Simulation summary

Task: estimate the r2SCAN+U result for Li₂Mn₃F₁₂ [Cmm2, no. 35].
Answer: calculated density 3.47 g/cm^3 and decomposition energy ΔE_d (compound minus competing phases) 47 meV/atom

Task: estimate the DFT (r2SCAN) result for cubic double perovskite Sr₂MnTeO₆.
Answer: magnetic moment 0.00 μB per atom

Task: estimate the DFT (r2SCAN) result for Cr₄BeGaSi₂ [I4/mcm, no. 140].
Answer: formation energy from the elements -0.07 eV/atom

Task: estimate the DFT-PBE result for ScAl [Fd3̄m, no. 227].
Answer: magnetic moment 0.00 μB per atom

Q: What does DFT-PBE give for CuCrOCl₂ [C2/c, no. 15]?
A: The magnetic moment is 0.60 μB per atom.

Task: estimate the r2SCAN+rVV10 result for Cs₃Ag₃Bi₂ [I4̄3m, no. 217].
Answer: magnetic moment 0.00 μB per atom

Task: estimate the r2SCAN+U+rVV10 result for cobalt gallate [Imma, no. 74].
Answer: calculated density 6.11 g/cm^3 and decomposition energy ΔE_d (compound minus competing phases) 20 meV/atom

Task: estimate the hybrid DFT (HSE06) result for cadmium(II) telluride.
Answer: formation energy from the elements -0.59 eV/atom
Experimentally, it has a formation enthalpy of -102.6 kJ/mol (298 K).

Q: What does r2SCAN+U give for LaMnSbO₆ [P312, no. 149]?
A: The transport spin polarization for the optimal current direction is 0.0 %, the maximum altermagnetic spin splitting is 0.00 eV and the average altermagnetic (AM) splitting of opposite-spin bands is 0.000 eV.

Task: estimate the DFT (r2SCAN) result for barium hydride nitride [R3̄m, no. 166].
Answer: calculated density 5.01 g/cm^3, decomposition energy ΔE_d (compound minus competing phases) 13 meV/atom and E_coh 3.47 eV/atom

Task: estimate the DFT (r2SCAN) result for AgMgF₅ [P1̄, no. 2].
Answer: first-stage gravimetric F₂ release capacity 2.9 %

Q: What does r2SCAN+U ΔSCF give for Lu2GaAlO6 [P21/c]?
A: The Stokes shift ΔS of Eu²⁺ is 0.71 eV.